Simulation summary

HSE06 + spin-orbit coupling predicts that the In0.625Al0.0625Ga0.3125As0.8125Sb0.1875/In0.3125Al0.6875As0.8125Sb0.1875 interface, strained to InP (001) has an electron barrier from the first layer into the second of 0.711 eV, a hole barrier from the first layer into the second of 0.347 eV, a calculated first layer's gap of 0.443 eV and a calculated second layer's gap of 1.501 eV.

r2SCAN meta-GGA gives CoSi2 on 4H-SiC(000-1) an interface energy of 2.04 J/m².

a dielectric-dependent hybrid + spin-orbit coupling gives the Pb0.5Ca0.5SnO3/Ba0.5Ca0.5Hf0.5Ti0.5O3 interface, strained to Ba0.5Ca0.5Hf0.5Ti0.5O3 (001) a hole barrier from the first layer into the second of 0.987 eV, a calculated first layer's gap of 3.377 eV and a calculated second layer's gap of 4.558 eV.

r²SCAN+rVV10 predicts that the cubic GaP(110)/B3 BeTe(110) interface (remark: this method missed its lab check) has a conduction offset (film less substrate) of -0.61 eV.

dielectric-dependent PBE0 predicts that a Ti0.9Ta0.1O2.05/3C-SiC stack (remark: a learned potential made the glass; this method failed its lab check) has a calculated insulator gap of 4.653 eV.

r²SCAN+rVV10 gives monoclinic TaSe3(10-1) grown on cubic Rb2TeCl6(111) a shortest distance across of 3.45 Å and an interface dipole of 0.08 eV.

HSE06 hybrid DFT predicts that type-A CoSi2(111)/Si(111) interface with Bi substituted for Si (incorporated dose: 1.95x10^14 at/cm2) (remark: an idealized interface; the same calculation in r2SCAN failed its lab check) has an electron barrier of 0.17 eV and a hole barrier of 0.99 eV.

r2SCAN meta-GGA gives the interface between crystalline HfTiC2 and HfO2, with 4.5 O/nm² at the interface (remark: a learned potential made the glass; this method failed its lab check) an effective work function of 3.578 eV.

r2SCAN meta-GGA gives largely disordered Hf3Pt on amorphous HfO2 with 4.5 O/nm² between them (remark: a learned potential made the glass) a work function of the parted electrode of 3.947 eV.

r²SCAN+rVV10 predicts that P63/mmc Re(10-10) on R-3m RbLaS2(10-14) (remark: this method failed a lab check: work of separation) has a work of separation of 1.76 J/m².

HSE06 + spin-orbit coupling gives Si0.03125Ge0.96875/Si0.96875Sn0.03125 on Si0.25Ge0.75(001) an electron barrier from the first layer into the second of -0.664 eV, a hole barrier from the first layer into the second of 0.584 eV, a calculated first layer's gap of 0.739 eV and a calculated second layer's gap of 0.659 eV.

r²SCAN+rVV10 with HSE06 band edges gives the rhombohedral Al2O3(01-12)/rhombohedral ZnPdF6(01-12) interface a valence offset (film less substrate) of 0.84 eV and a conduction offset (film less substrate) of 5.13 eV.